* diamond cubic Si, complex of a substitutional Ge atom and a substitutional Te atom, charge +1, spin 1/2, about C3v symmetry, nucleus: Te with 3 Si at 2.63 to 2.64 Å and 1 Ge at 2.73 Å, part of the defect, 2.73 Å from the atom with the most spin: DD-PBE0 on HSE06 geometries (remark: probably depends on the cell's size; sensitive to the k-mesh) spin-up minus spin-down electron count in the atom's Voronoi cell 0.019 electrons
* second intermediate in the aqueous oxidation of the Ge-Ge bond of Ge(OH)2F-GeH3 (a cluster model of germanium) by peracetic acid, 3 further explicit waters, etchant at 1 mol/L, multistep oxidation; at this point: adduct: ωB97M-V/SMD//B3LYP-D4 Wiberg bond index of the Ge–Ge bond to the leaving group 0.88, IAO charge on the central Ge atom 1.34 e, leaving Ge atom charge (IAO) 0.23 e
* orthorhombic Ta₃N₅, K substitutional on Ta, on the 8f site with 6 N neighbours at a mean 2.09 Å: DFT-r2SCAN (remark: a lower state may be missing) N_unpaired (q = -4) 0.0
* a single Mn adatom on Ti(0001) under 3% of biaxial tension: transition-state theory on r²SCAN+rVV10 with PBEsol's prefactor (remark: not checked against measurements; the search for paths was incomplete; functionals disagree on its spin; only a scale, as the barrier is under 3 kT) surface-diffusion hop rate per path, lowest-barrier direction, 25 °C 6.6e+11 s⁻¹, surface-diffusion hop rate per path, lowest-barrier direction, 100 °C 8.5e+11 s⁻¹, surface-diffusion hop rate per path, lowest-barrier direction, 250 °C 1.1e+12 s⁻¹, surface-diffusion hop rate per path, lowest-barrier direction, 400 °C 1.3e+12 s⁻¹
* rock-salt PbSe (space group Fm3̄m), Cl in an interstitial position: r²SCAN+rVV10 with HSE06 band edges (remark: a lower state may be missing; this method missed its lab check) q_min (lowest stable charge state) -1 e
* rutile SnO₂ (space group P4₂/mnm), complex of a N substitutional on O and a Zn substitutional on Sn, charge 0, spin 1/2, about C1 symmetry, nucleus: Sn with 5 O at 2.03 to 2.08 Å and 1 N at 2.17 Å, 2.17 Å from the atom with the most spin: DFT-HSE06 (remark: the isotropic part lacks core polarization) isotropic component of the tin-119 hyperfine tensor 260 MHz, anisotropic ¹¹⁹Sn hyperfine coupling constant b (A∥ = a + 2b) 7.28 MHz
* monoclinic HfO₂ (space group P2₁/c), complex of a Sn substitutional on Hf and a vacancy on the O sublattice, charge -2, on the O site with 3 Hf at 2.04 to 2.14 Å, atom: O with 2 Hf at 1.98 to 2.08 Å and 1 Sn at 2.16 Å, 2.2 Å from the defect: PBEsol ΔSCF on r²SCAN geometries (remark: such values missed their lab check) O 1s core-level shift relative to the same site in the perfect crystal -0.86 eV, O 1s core-level shift with respect to the site-averaged pristine bulk value -1.10 eV
* clean TiN(100) surface after addition of 11.2 H/nm², recoil ejection of TiH from the surface, kick along the outward normal to the group TiH as a whole, which has 4 Ti-N and 1 Ti-H bonds to the surface and whose Ti lies 2.67 Å below the highest atom, 0.71 nm² cell at 0 K, one trajectory after a recoil of 8.857 eV: r²SCAN molecular dynamics force pulling the TiH fragment back toward the surface at 8.8 fs 3.08 eV/Å, force pulling the TiH fragment back toward the surface at 19.24 fs 3.58 eV/Å, force pulling the TiH fragment back toward the surface at 29.63 fs 3.63 eV/Å, force pulling the TiH fragment back toward the surface at 43.13 fs 2.58 eV/Å, force pulling the TiH fragment back toward the surface at 59.63 fs 1.58 eV/Å, force pulling the TiH fragment back toward the surface at 80.63 fs 1.03 eV/Å
* CuAu-I ordered InGaAs2 (space group P-4m2), C on As's site next to Te on As's site, In and Ga in alternate (001) planes (the real alloy is mostly random), charge 0, Cs symmetry: DFT-r2SCAN mean bond length d_C–Ga from the defect C to its 2 nearest Ga atoms (64-atom host supercell, 1×1×1 k-mesh) 2.029 Å, total spin magnetic moment 0 μ_B
* short-circuited Ru(0001)/wurtzite AlN(0001)/Ru(0001) capacitor, 8 cation planes thick, hcp Ru strained to fit the film, abrupt single-domain model, with 1/3 N removed for each outermost cation at its top interface, at the bottom electrode: RPBE on r²SCAN+rVV10 geometries (remark: the same calculation in r2SCAN+rVV10 missed its lab check; a band edge may be pinned at the Fermi level; includes any change in the interface's bonding) change in electron Schottky barrier height on polarization reversal (P away from minus toward the electrode) -0.26 eV
* amorphous Ga-Zn oxide (Ga:Zn = 1:5), Zn atom (bonded to 4 O; 3.02 Å from the defect) at an O vacancy with one H 2.3 Å away (charge -1; as H on metal; the missing O was bonded to 1 Ga and 3 Zn; the metals nearest to the vacant site are Zn at 1.3 Å, Ga at 1.5 Å, Zn at 2.0 Å, Zn at 2.4 Å and Zn at 3.5 Å): HSE06 on r²SCAN geometries (remark: such values missed their lab check; a learned potential made the glass; metals trap two of the electrons, and in HSE06 such forms are almost never as stable as charge +1) QCC C_Q for Zn-67 11.3 MHz
* p(2×2)-O/Ir(111) (0.25 ML, fcc hollow), surface Ir atom (bonded to 9 Ir, and to N of the adsorbate; 1.2 Å below the adsorbate-free surface's top heavy atom) beside reacted SiH2(NMe2)2 (split into C4H12N2Si (on Ir and O), H (on O) and H (on Ir)), coverage 0.98 per nm²: r²SCAN+rVV10 (remark: other products may be lower) minimum Ir–Ir bond length 2.66 Å, longest Ir-Ir bond distance 2.79 Å, Ir–N bond length to the adsorbate 2.21 Å
* suspended 6-cation-layer-thick TiO₂ membrane cut parallel to the (101) plane of anatase (I41/amd), 2×1 cell, bare, doped with 1 Al for Ti and 1 interstitial H per 39 Å² cell, dopants in the second cation layer: one-shot HSE06 on r²SCAN+rVV10 orbitals and geometries (remark: not checked against measurements) solution energy (taking up corundum and H2O and giving off rutile TiO2) 0.194 eV per Al
* the reaction SiH4* → SiH3* + H* on Si-terminated CoSi2(111) precovered with 2.7 Me-amd per nm², 1.49 nm² cell, Me-amd: N,N'-dimethylacetamidinate: harmonic transition-state theory on rev-vdW-DF2 (remark: this method missed its lab check on clean surfaces' barriers; the layer rearranges into a lower form than its reference; the layer has a lower arrangement that the search missed; counts from the reactant's rearranged layer) log10(k1/s⁻¹), forward step, T = 200 °C 3.9, log10(k1/s⁻¹), forward step, T = 300 °C 5.2, log10(k1/s⁻¹), forward step, T = 400 °C 6.1, lg(k_rev/s⁻¹) at 300 °C, site-normalised, unit coverages -2.1
* amorphous In-Ga-Zn oxide (In:Ga:Zn = 4:1:1), H atom (neighbours In at 1.85 Å (which has 4 O), In at 1.99 Å (4 O), In at 2.35 Å (4 O); nearest O at 2.44 and 2.61 Å) at an O vacancy with one H 2.5 Å away (charge -1; as H on metal; the missing O was bonded to 4 In; the metals nearest to the vacant site are In at 1.9 Å, In at 2.0 Å, In at 2.0 Å, In at 2.4 Å and In at 3.7 Å): DFT-r2SCAN (remark: such values missed their lab check, which had only other elements; a learned potential made the glass; the structure isn't a minimum in HSE06; it may ionize in a larger cell; metals trap two of the electrons, and in HSE06 such forms are almost never as stable as charge +1; includes a lasting rearrangement of the glass) C_Q (e²qQ/h) of ²H 0.058 MHz, ηQ 0.37
* β-Si₃N₄(0001) substrate with reactive-site densities of 6.0 NH₂/nm² and 6.0 NH/nm², reaction CoCp(CO)2 → Co(C5H5)(CO)* + CO (neutral ligand's displacement), 1.50 nm² cell: r²SCAN+rVV10 (remark: its electronic state is in doubt) ZPE(TS) − ZPE(adsorbed state) -0.05 eV, zero-point energy correction to the transition-state energy relative to the separated reactants -0.03 eV
* amorphous 2:3:1 indium-gallium-zinc oxide, In atom (bonded to 6 O; to 5 O without the defect; 3.56 Å from the defect) at an O vacancy with one H 3.4 Å away (charge -1; as H on metal; the missing O was bonded to 2 In, 1 Ga and 1 Zn; the metals nearest to the vacant site are In at 1.5 Å, In at 1.8 Å, In at 2.6 Å, In at 2.8 Å and Ga at 3.4 Å): DFT-r2SCAN (remark: such values missed their lab check, which had only other elements; a learned potential made the glass; metals trap two of the electrons, and in HSE06 such forms are almost never as stable as charge +1) ¹¹⁵In C_Q 170 MHz, ηQ 0.65
* aqueous conversion of [Ba(C4H5O6)(H2O)8]⁺ (tricapped trigonal prismatic, singlet, ligand bound by 1 carboxyl O, protonated at alcohol O ×2 and carboxyl O) to [Ba(C4H5O6)(H2O)7]⁺ (dodecahedral, singlet, ligand bound by 1 carboxyl O, protonated at alcohol O ×2 and carboxyl O), balanced by liquid water; ligand, in any protonation state: L-tartrate: r²SCAN-D4/SMD//B3LYP-D4 with no outer waters (remark: not checked against measurements) change in standard Gibbs free energy at 25 °C 3.4 kJ mol⁻¹
* hydroxylated anatase TiO₂(001) at a terminal OH coverage of 4.7 nm⁻², surface Ti atom (bonded to 5 O, and to O of the adsorbate; 1.6 Å below the adsorbate-free surface's top heavy atom) beside intact adsorbed O3, coverage 0.78 per nm²: r²SCAN+rVV10 (remark: the real surface's full reconstruction is left out) length of the shortest titanium–oxygen bond 1.82 Å, maximum Ti–O bond length 1.94 Å, Ti–O bond length to the adsorbate 2.50 Å
* a-As₂Se₃, one CO molecule: rev-vdW-DF2 on r²SCAN+rVV10 geometries (remark: not checked against measurements; a learned potential made the glass; in some cells a lower path may be missing, or one of the path's saddles is unconfirmed, so the barrier may be too low) median permeation activation energy EP (5 cells, maximum along the most favorable pathway through the glass, measured from the free gas) 0.69 eV, 5-cell median of the bottleneck energy on the easiest diffusion path through the glass, relative to the most stable site 0.79 eV
* breaking of the Si-O bond in a cluster model of SiO₂, Si(OH)₂F-OSi(OH)₃, on reaction with HF₂⁻ in the aqueous phase, 6 further explicit waters, etchant at 1 mol/L, associative path: ωB97M-V/SMD//B3LYP-D4 (remark: this method missed its lab check) gas-phase electronic energy component of the Gibbs free energy of activation at 25 °C 41.3 kJ mol⁻¹, ΔΔG‡_solv (continuum model, 25 °C) -11.4 kJ mol⁻¹, zero-point component ΔE_ZPE of the Gibbs activation energy at 25 °C 2.4 kJ mol⁻¹, thermal enthalpy contribution to ΔG‡ at 25 °C -1.6 kJ mol⁻¹, ΔG‡ − ΔH‡ at 25 °C (entropic term, −TΔS‡) 4.0 kJ mol⁻¹
* I transfer from adsorbed TiI₄ to the surface, leaving adsorbed TiI₃, on Si-terminated C54-TiSi₂(111) already bearing 8.8 CH₃ per square nanometer, 1.36 nm² cell: RPBE//rev-vdW-DF2 (remark: the surface itself rearranges; the layer rearranges into a higher form than its reference, and a lower one may exist; may include a further rebuilding of the surface) ETS relative to the gas-phase reactant 2.37 eV
* 5-atom Nb cluster on the bare TiC(100) surface, lowest heaped or upright form: r²SCAN+rVV10 shortest Nb-Nb distance in the cluster 2.48 Å, shortest adsorbate–C(surface) distance 1.96 Å, Q_Bader of the cluster 1.57 e, Hirshfeld net spin population N↑ − N↓ of the cluster 0.5 μ_B, binding energy of the cluster to the surface, relative to the free cluster in the same frozen geometry (positive if bound) 14.68 eV
* a-InGaO (In:Ga = 2:1), O atom (bonded to 3 In and 1 Ga; 3.90 Å from the defect) at interstitial H (charge -1; as H on metal; nearest metals In at 1.8 Å, In at 2.0 Å, In at 3.0 Å, In at 3.4 Å and Ga at 3.5 Å): DFT-r2SCAN (remark: such values missed their lab check; a learned potential made the glass; usually not the lowest form at this charge; includes a lasting rearrangement of the glass) electric quadrupole coupling constant C_Q of the O-17 nucleus -3.18 MHz, ηQ 0.38